With r²SCAN+rVV10, we obtain for an unsupported (011) nanosheet comprising 7 cationic layers of antipolar Pbca-ZrO2 (hkl relative to a 10.1 Å × 5.3 Å × 5.1 Å cell, unpassivated) (remark: not checked against measurements; the k-mesh can miss a band edge) an electron affinity (from the bulk band edge, mean of both faces) of 2.56 eV.
With ωB97M-V/SMD//B3LYP-D4, we obtain for the aqueous cleavage of the Si-H bond of Si(NH2)3-H (a cluster model of hydrogen-rich nitride or polysilazane) by water (3 further explicit waters, in pure water, associative path) (remark: this method missed its lab check; probably overstates the barrier, as another protonated group would leave first) a gas-phase electronic part of the Gibbs energy barrier at 25 °C of 60.0 kJ/mol, a continuum solvation part of the Gibbs energy barrier at 25 °C of 11.0 kJ/mol, a zero-point part of the Gibbs energy barrier at 25 °C of 5.0 kJ/mol, a thermal enthalpy part of the Gibbs energy barrier at 25 °C of -8.9 kJ/mol and an entropic (-TΔS) part of the Gibbs energy barrier at 25 °C of 21.8 kJ/mol.
Calculations on HfI4 on β-Si3N4(0001) with 6.0 F and 6.0 NH per nm² (adsorbed as the whole molecule, 0.67 per square nanometre) with ωB97M-V//r²SCAN+rVV10 (remark: not checked against measurements) yield an adsorption energy (negative if bound) of -0.68 eV.
Calculations on SiH3OH adsorbate on Mo5Si3(110), Si-terminated with detailed balance with unit sticking on rev-vdW-DF2 (remark: this method missed its lab check on binding energies) yield a log10 of the desorption rate constant in s⁻¹ (200 °C) of 2.9, a log10 of the desorption rate constant in s⁻¹ (300 °C) of 5.3 and a log10 of the desorption rate constant in s⁻¹ (400 °C) of 7.0.
With r²SCAN on r²SCAN+rVV10 geometries, we obtain for one CH4 molecule in Si22C22O33H66 model of organosilicate glass (SiCOH) with a methyl-to-silicon ratio of 1 (at the bottleneck of one simulation cell, centered 1.67 Å from the nearest atom of the unperturbed glass, shortest guest–host contact H···H 2.10 Å) (remark: not checked against measurements; the glass is a bond-switching model) a barrier to permeation (highest point of the easiest path through the glass, relative to the free gas) of 0.50 eV and a barrier to diffusion (highest point of the easiest path through the glass, relative to the lowest site) of 0.48 eV.
With HISS, we obtain for a-In-Ga-Zn-O (In:Ga:Zn = 1:4:1) containing an O_i defect (at a site where it rests at charge 0 as a peroxide ion, with O bonded to Zn at 1.96 Å, Ga at 2.08 Å, and O bonded to Ga at 1.88 Å, Zn at 2.08 Å) (remark: a learned potential made the glass; not checked against measurements, and a related check on crystals missed; one site in one model) a transition level below conduction band (0/-2) of 1.22 eV and a transition level above valence band (0/-2) of 2.78 eV.
Calculations on K on Zn's site in ZnInGaO4 [R3m] with r²SCAN with HSE06 band edges (remark: a further charge may be stable; this method missed its lab check) yield a highest stable charge of 0.00 e and a lowest stable charge of -1 e.
With PBE0-D3(BJ), we obtain for the gas-phase reaction Fe(iPr-fmd)3 → Fe(iPr-fmd)2 + iPr-fmd (iPr-fmd: N,N'-diisopropylformamidinato) (remark: not checked against measurements; a ground state's spin is unsure) a bond dissociation enthalpy at 298 K of 178.5 kJ/mol and a reaction entropy at 298 K and 1 bar of 246 J/(mol K).
With rev-vdW-DF2, we obtain for the reaction TiCp2* → Ti(cyclo[CCHCHCHCH])(Cp)* + H* on Al-terminated Al3Ti(110) (remark: the barrier may be too low, as DFT didn't follow the whole path) a C-H distance in the transition state (breaking bond) of 1.36 Å, a magnitude of the transition state's imaginary frequency (rigid slab) of 465 cm-1, a net Bader charge on the adsorbate in the transition state of -0.86 e and a zero-point correction to the forward barrier of -0.16 eV.
Calculations on an N atom (bonded to 1 H at 1.02 Å and 3 Ga at 1.95 Å; 1.1 Å into the GaN from the interface at the N face (000-1) of GaN) in a stack of GaN(0001) with an overlayer of Al2O3 with HSE06 (remark: one small model of the interface; the glass has partly ordered) yield an intrinsic-atomic-orbital (IAO) charge of N (ground state) of -0.82 e.
With r²SCAN+rVV10, we obtain for an Ir self-adatom on Ir(111) with 25 at.% Ag in the outermost layer (remark: not checked against measurements; the added element's arrangement is assumed) a hopping diffusion barrier in the easiest direction of 1.742 eV and a barrier for exchange with a surface atom of 1.085 eV.
With r²SCAN ΔSCF on r²SCAN+rVV10 geometries, we obtain for an F atom (in F5Mo; bonded to Mo) of the adsorbed product of the step MoF6 → MoF5* + F* on adsorbate-free Co(0001) (surface coverage 1.19 nm⁻²) (remark: not checked against measurements; the product may have lower forms) a core-level F 1s binding-energy shift (relative to F bonded to Mo in gaseous MoF6, after adding the adsorbate-free surface's work function) of -5.00 eV, an initial-state part of the F 1s shift (relative to F bonded to Mo in gaseous MoF6, after adding the adsorbate-free surface's work function) of -2.32 eV and a final-state (screening) part of the F 1s shift (relative to F bonded to Mo in gaseous MoF6, after adding the adsorbate-free surface's work function) of -2.68 eV.